DFT results

Crystal & Symmetry & System & Theory & Remark & Result \\
\hline
SrRhGa$_{3}$ (100) & I4mm & 13.0 Å film & DFT-r2SCAN & doubtful: the cell's symmetry or starting geometry may have kept it from a lower structure & average nearest-neighbor distance ⟨d$_{NN}$⟩ 2.621 Å; vertical distance between the film's topmost and bottommost nuclei 12.30 Å; separation of the closest pair of atoms 2.364 Å \\
HgZnSeTe & Pmn21 & (100) surface, 8.5 Å film & DFT-r2SCAN & - & average nearest-neighbor distance ⟨d$_{NN}$⟩ 2.534 Å; vertical distance between the film's topmost and bottommost nuclei 7.308 Å; separation of the closest pair of atoms 2.394 Å \\
In$_{2}$HfO$_{5}$ (001) & Cmcm & 5.4 Å film & DFT-HSE06 & - & average nearest-neighbor distance ⟨d$_{NN}$⟩ 1.999 Å; vertical distance between the film's topmost and bottommost nuclei 3.501 Å; separation of the closest pair of atoms 1.935 Å \\
RuPt (110) & P4/mmm & 5.7 Å film & DFT-r2SCAN & - & average nearest-neighbor distance ⟨d$_{NN}$⟩ 2.661 Å; vertical distance between the film's topmost and bottommost nuclei 3.722 Å; separation of the closest pair of atoms 2.648 Å \\
La5Ga4Al & P4/mmm & (101) surface, 3.6 Å film & DFT-r2SCAN & - & average nearest-neighbor distance ⟨d$_{NN}$⟩ 2.984 Å; vertical distance between the film's topmost and bottommost nuclei 3.913 Å; separation of the closest pair of atoms 2.858 Å \\
Sc$_{5}$AsSe$_{5}$ (010) & C2/m & 8.1 Å film & DFT-r2SCAN & - & average nearest-neighbor distance ⟨d$_{NN}$⟩ 2.636 Å; vertical distance between the film's topmost and bottommost nuclei 6.208 Å; separation of the closest pair of atoms 2.554 Å \\
CaZn$_{2}$Al$_{2}$ & - & film with its surfaces parallel to the (100) planes, about 8 Å thick, with Ge for the outermost Al & DFT-PBEsol & - & average nearest-neighbor distance ⟨d$_{NN}$⟩ 2.649 Å; thickness excluding van der Waals radii 6.402 Å; distance from a substituent to the closest unsubstituted atom of the slab 2.572 Å \\
CuIn (10$\bar{1}$0) & P6/mmm & 15.3 Å film & DFT-r2SCAN & - & average nearest-neighbor distance ⟨d$_{NN}$⟩ 2.622 Å; vertical distance between the film's topmost and bottommost nuclei 14.05 Å; separation of the closest pair of atoms 2.547 Å \\